Calculated properties

## FeNiSe₂ in P3̄m1, trigonal
PBEsol results
elastic constant C13: 102.3 GPa
elastic constant C33: 236.8 GPa
elastic constant C44: 33.72 GPa
Poisson's ratio (Hill average): 0.366
longitudinal speed of sound in a polycrystal: 5.102 km/s
transverse speed of sound in a polycrystal: 2.347 km/s

## δ-WN, O atom occupying a N lattice site, 1 in 18
PBEsol results
lattice constant a: 2.847 Å
lattice constant c: 2.912 Å
mean distance from the doped site to its 6 nearest neighbours: 2.307 Å
change in volume per atom: 1.146 %